Simulation summary

Formula, System, Functional, pre-kick mean H-W bond length to the surface [Å], pre-kick Bader charge of the kicked H [e], "avg. Bader charge (bonded W neighbors, pre-kick) [e]"
"initially bare W(110), then modified (added H: 14.2 per nm²)", "recoil ejection of H from the surface, kick along the outward normal to the H atom, which has 3 H-W bonds to the surface and is outermost, 0.85 nm² cell at 0 K", r²SCAN, 1.99, -0.41, 0.35